Simulation summary

Q: What does DFT-r2SCAN give for Al3Sc (Pm-3m) (L12 structure, in uniaxial strain normal to (110), lateral lattice held)?
A: The bond distance r_Al–Sc (bond with the largest elongation, ε_tensile = 0%) is 2.887 Å, the bond distance r_Al–Sc (bond with the largest elongation, ε_tensile = 1.2%) is 2.922 Å, the bond distance r_Al–Sc (bond with the largest elongation, ε_tensile = 3%) is 2.974 Å, the bond distance r_Al–Sc (bond with the largest elongation, ε_tensile = 6%) is 3.060 Å, the bond distance r_Al–Sc (bond with the largest elongation, ε_tensile = 9%) is 3.147 Å and the bond distance r_Al–Sc (bond with the largest elongation, ε_tensile = 12%) is 3.233 Å.